Calculated properties

Compound  Case  Functional  Remark  Result
amorphous As2Se3  reaction As-Se + H2O → As-OH + H-Se of one molecule with one As-Se bond, lowest found in a search over such bonds  r2SCAN on r2SCAN+rVV10 geometries  barely checked against measurements; a learned potential made the glass; probably about 0.2 eV too low, to judge by coupled cluster on molecules; the molecule may have easier ways to react; includes a lasting rearrangement of the glass  transition-state energy (relative to the free gas and the empty glass) 0.68 eV
clean ruthenium (0001) surface  reaction Hf(MeCp)2Me(OMe) → C14H19HfO* + H* (by C-H scission; Hf(MeCp)2Me(OMe) = methoxo(methyl)bis(methylcyclopentadienyl)hafnium) at a full inhibitor layer of butylphosphonic acid (bound by BuPO3H2 → PC4H10O3* + ½ H2; 5.7 per nm²), less one molecule per cell,, surface cell area 1.57 nm²  rev-vdW-DF2//r2SCAN+rVV10  not checked against measurements; a higher saddle may lie on the way; an unconfirmed saddle; the reference layer relaxed to a lower form  transition-state energy (relative to the separated reactants) 2.62 eV; activation barrier (from the adsorbed state) 3.35 eV; shift of the transition-state energy by the inhibitor (inhibited less uninhibited surface, each at its best site) 4.35 eV
TiN(111), with a full layer of O in the places of the next N, and H on one O in three, carrying the product of O-H* + MoO2Cl2 → O-MoO2Cl* + HCl  reaction MoO2Cl* + H2 → MoHOCl(OH)*, surface cell area 0.93 nm²  optB88-vdW//r2SCAN+rVV10  not checked against measurements; a structure isn't fully relaxed; the reference surface relaxed to a lower form; the surface rearranged as it relaxed  transition-state energy (relative to the separated reactants) 1.29 eV; reaction energy (from the separated reactants to the adsorbed products) 0.25 eV
amorphous SiO2 with 4.1 OH per nm²  reaction O-H* + InMe3 → O-InMe2* + CH4 (InMe3 = trimethylindium) at a full inhibitor layer of (dimethylamino)trimethylsilane (bound by SiMe3(NMe2) + H* → SiC3H9* + C2H7N; 2.8 per nm²), less one molecule per cell,, 1.45 nm² cell  r2SCAN+rVV10  not checked against measurements; one patch of a glass that a learned potential made; the slab has a lower form  transition-state energy (relative to the separated reactants) -0.06 eV; activation barrier (from the adsorbed state) 0.66 eV; shift of the transition-state energy by the inhibitor (inhibited less uninhibited surface, each at its best site) 0.56 eV; reaction energy (from the separated reactants to the adsorbed products) -1.77 eV; reaction energy (from the separated reactants to the separated products) -1.57 eV
clean copper (111) surface  reaction [C4H8S]H* + RuO4 → [C4H8S]ORuO2(OH)* at a full inhibitor layer of butanethiol (bound by BuSH → C4H9S* + ½ H2; 6.1 per nm²), surface cell area 1.48 nm²  rev-vdW-DF2//r2SCAN+rVV10  not checked against measurements; an unconfirmed saddle  transition-state energy (relative to the separated reactants) 0.48 eV
a-HfO$_{2}$ with a surface OH coverage of 6.7 per nm²  reaction O-H* + HfCp(NMe2)3 → O-Hf(C5H5)(NMe2)2* + HNMe2 (HfCp(NMe2)3 = (cyclopentadienyl)tris(dimethylamido)hafnium) at a full inhibitor layer of pivalic acid (bound by tBuCOOH + OH* → C5H9O2* + H2O; 3.3 per nm²), less one molecule per cell,, surface cell area 1.19 nm²  r2SCAN+rVV10  not checked against measurements; one patch of a glass that a learned potential made  transition-state energy (relative to the separated reactants) 1.15 eV; activation barrier (from the adsorbed state) 2.23 eV; shift of the transition-state energy by the inhibitor (inhibited less uninhibited surface, each at its best site) 2.88 eV; reaction energy (from the separated reactants to the adsorbed products) -0.06 eV; reaction energy (from the separated reactants to the separated products) -0.32 eV
clean molybdenum (110) surface  reaction GaCl3 → GaCl2* + Cl* at a full inhibitor layer of aniline (bound by aniline → C6H6N* + ½ H2; 2.6 per nm²), less one molecule per cell,, surface cell area 1.54 nm²  optB88-vdW//r2SCAN+rVV10  not checked against measurements; the top may be a constrained point on the way into the layer  transition-state energy (relative to the separated reactants) -0.25 eV
a-SiN:H ([H] = 20 at.%, cell composition Si$_{44}$N$_{62}$H$_{26}$)  reaction Si-H + HBr → Si-Br + H2 of one molecule with one Si-H bond, one typical 1.47 Å Si–H bond, bonded neighbours: 1 H and 3 N for the target Si, 1 Si for the outgoing H  r2SCAN+rVV10  barely checked against measurements; the glass is a bond-switching model; probably about 0.2 eV too low, to judge by coupled cluster on molecules; the highest of 2 saddles  transition-state energy (relative to the free gas and the empty glass) 1.35 eV; activation barrier (from the molecule's lowest state beside the bond) 0.81 eV